Crystal & Space group & Theory & Remark & Rh2Ga2Ge–Rh2Al2Ge mixing energy (P-3m1 endmembers as reference) [meV per atom] \\
\hline
Rh2AlGaGe & Cm & OFR2 & doubtful: it includes the strain energy of another functional's geometry & -4.471 \\